Simulation summary

At the GGA-PBEsol level, RuSi in Pm-3m ((100) equi-biaxial tensile straining with free Poisson relaxation perpendicular to the plane) (remark: past the first instability in r2SCAN) shows a mean in-plane Cauchy stress at a biaxial strain of 8% of 34.2 GPa, a mean in-plane Cauchy stress at a biaxial strain of 10% of 38.7 GPa, a mean in-plane Cauchy stress at a biaxial strain of 12% of 41.2 GPa, a mean in-plane Cauchy stress at a biaxial strain of 14% of 41.6 GPa and a mean in-plane Cauchy stress at a biaxial strain of 16% of 40.1 GPa.